DFT results

compound & symmetry & system & functional & softest optical mode frequency at q = 0 (negative if unstable) [cm-1] \\
\hline
Th$_3$Ge$_2$ & P4/mbm & - & PET-OMat-S (machine-learned potential) & 62.72 \\
GeSe & - & nanosheet, strained -1.5% along both in-plane axes & PET-OMAD-S (machine-learned potential) & 72.53 \\
C15 SrPd$_2$ & - & - & PET-OMat-S (machine-learned potential) & 80.26 \\
Heusler TiFe$_2$Sn & - & -1.5% equibiaxial strain in (001), other strain components zero & GGA-PBEsol & 239.9 \\
Hg$_6$S$_5$Se & P$\bar{4}$m2 & - & PBE+D3(BJ) & 15.39 \\
ThSb$_2$ & P4/nmm & -0.75% biaxial strain parallel to (110) & r²SCAN & 48.68 \\
CoPt$_3$Al$_6$ & P3m1 & - & SevenNet-0 (machine-learned potential) & 44.15 \\
AuIn & P4/mmm & - & GGA-PBEsol & 61.33 \\
WSiGe & P3212 & +1.5% uniaxial strain along [0001], other dimensions held & MACE-MPA-0 (machine-learned potential) & 99.02 \\
ordered Cd$_{0.75}$Zn$_{0.25}$Se$_{0.75}$Te$_{0.25}$ & P3m1 & - & GGA-PBEsol & 25.26 \\
Na$_2$O & Pn$\bar{3}$m & keeping the Ag$_2$O lattice & LDA & -152.6 \\
MgAl & R-3m & -2% uniaxial strain along [1-100] & MEAM (force field) & 157.7 \\
Ba3P & P63/mcm & - & LDA & 22.62 \\
TiSi & Cmmm & +2% uniaxial strain along [010] & r²SCAN & 124.4 \\
hexagonal close-packed Ti & - & +0.5% biaxial strain parallel to (0001) & GGA-PBEsol & 124.5 \\
InTe & P-6m2 & on the lattice of InSe & PBE+D3(BJ) & 17.72 \\